Computed values

With BEEF-vdW, we obtain for monoclinic WReS2Te2 (space group Cm) (external pressure of 4 GPa) a density of states within about 0.4 eV of the Fermi energy of 0.225 states/eV per atom.
With r²SCAN, we obtain for tetragonal MgHf2Ni9 intermetallic (space group P4/mmm) (biaxial ε_∥ = +1.6%, (001) plane) a density of states within about 0.4 eV of the Fermi energy of 0.598 states/eV per atom, a spin polarisation in the vicinity of the Fermi level of -38.70 %, a max. atomic spin moment m_s of 0.525 Bohr magnetons and a mean biaxial stress (tension positive) of 3.729 GPa.
Calculations on monoclinic Mg2AgAu3Hg10 intermetallic (space group Cm) with r2SCAN+SOC yield a density of states within about 0.4 eV of the Fermi energy of 0.310 states/eV per atom.
With vdW-DF-C09, we obtain for rhombohedral vanadium cobalt nickel silicide V2Co3NiSi6 (space group R3m) a density of states within about 0.4 eV of the Fermi energy of 0.428 states/eV per atom.